Simulation summary

crystal & symmetry & theory & result \\
\hline
Rb3AcO3 & Imma & HSE06 & theoretical electronic band gap 2.07 eV \\
YAgSeS & R-3m & r2SCAN & EFG V$_{zz}$ (Ag) -1.60 ×10²¹ V/m²; quadrupole asymmetry parameter for silver 0.00; EFG V$_{zz}$ (Y) 4.43 ×10²¹ V/m²; quadrupole asymmetry parameter for yttrium 0.00; EFG V$_{zz}$ (Se) 3.29 ×10²¹ V/m²; quadrupole asymmetry parameter for selenium 0.00 \\
AlTi$_{4}$Se$_{8}$ & F-43m & r2SCAN & total magnetic moment per atom 0.00 μB/atom \\
Mg$_{2}$Pt$_{2}$Al$_{3}$ & C2/m & r2SCAN & ρλ along the worst axis 32.9 ×10⁻¹⁶ Ω m² \\